Computed values

We ran r2SCAN with spin–orbit coupling on orthorhombic Fe₂YSi₃ [#63] and found that its magnetic anisotropy constant is 0.078 MJ/m³ and its magnetic anisotropy energy is 0.021 meV per magnetic atom. When MnRhPt2 [P4/mmm] is calculated with r2SCAN with spin–orbit coupling, the magnetic anisotropy constant is -4.30 MJ/m³ and the magnetic anisotropy energy is -1.6 meV per magnetic atom. We ran r2SCAN with spin–orbit coupling on trigonal Sn₂AgCoSc₂ [#156] and found that its magnetic anisotropy constant is 0.12 MJ/m³ and its magnetic anisotropy energy is 0.087 meV per magnetic atom. When orthorhombic PtPdV [#63] is calculated with r2SCAN with spin–orbit coupling, the magnetic anisotropy constant is 0.43 MJ/m³ and the magnetic anisotropy energy is 0.12 meV per magnetic atom. We ran r2SCAN with spin–orbit coupling on rhombohedral CoMnY₂ [#160] and found that its magnetic anisotropy constant is -0.41 MJ/m³ and its magnetic anisotropy energy is -0.12 meV per magnetic atom. We ran r2SCAN with spin–orbit coupling on orthorhombic CrCe₂N₃ [#71] and found that its magnetic anisotropy constant is 1.97 MJ/m³ and its magnetic anisotropy energy is 1.0 meV per magnetic atom. When Fe5Co3 [I4/mmm] is calculated with r2SCAN with spin–orbit coupling, the magnetic anisotropy constant is -0.20 MJ/m³. We ran r2SCAN with spin–orbit coupling on tetragonal AlNiCo₂ [#119] and found that its magnetic anisotropy constant is 1.22 MJ/m³, its magnetic anisotropy energy is 0.12 meV per magnetic atom, its magnetic anisotropy field is 3.1 T, its magnetic hardness parameter is 1.26 and its bound on the energy product is 193 kJ/m³. We ran r2SCAN with spin–orbit coupling on tetragonal Zn₄Co₃ [#139] and found that its magnetic anisotropy constant is 0.11 MJ/m³, its magnetic anisotropy energy is 0.019 meV per magnetic atom, its magnetic anisotropy field is 0.40 T, its magnetic hardness parameter is 0.54 and its bound on the energy product is 91 kJ/m³. We ran r2SCAN with spin–orbit coupling on NiPt9Al2 [P4/mmm] and found that its magnetic anisotropy constant is 0.72 MJ/m³ and its magnetic anisotropy energy is 0.79 meV per magnetic atom. When FeNi3Pt [P-1] is calculated with r2SCAN with spin–orbit coupling, the magnetic anisotropy constant is 2.00 MJ/m³, the magnetic anisotropy energy is 0.19 meV per magnetic atom, the magnetic anisotropy field is 4.5 T, the magnetic hardness parameter is 1.43 and the bound on the energy product is 246 kJ/m³. We ran r2SCAN with spin–orbit coupling on rhombohedral Co₈Mn₄Ge₃Si [#166] and found that its magnetic anisotropy constant is 0.0077 MJ/m³ and its magnetic anisotropy energy is 0.0007 meV per magnetic atom.